Task: estimate the PBEsol+U result for AgCuSe in Cmcm (+3.6% shear strain between [001] and [100]).
Answer: total energy per atom referenced to zero strain 0.944 meV per atom and shear stress component 0.441 GPa

Q: What does DFT-r2SCAN give for elpasolite-type InAgCs2F6?
A: The calculated minimum direct energy gap is 2.694 eV.

Task: estimate the PBEsol+SOC result for Sn3Ge2C in P3m1, No. 156 (biaxially strained by -1.2% in the (0001) plane).
Answer: N(E) within ~0.2 eV of E_F 0.293 states/eV per atom

Task: estimate the GFN1-xTB (tight binding) result for ST12 Ge.
Answer: structural energy difference relative to the P63/mmc form 155.2 meV per atom